Calculated properties

Calculations on InGaAlN3 [P3m1] (-2.4% biaxial strain in the (0001) plane, other dimensions held) with PBEsol yield a strain energy E_s of 19.93 meV/atom and a half-trace of the in-plane stress tensor (compression negative) of -10.82 GPa.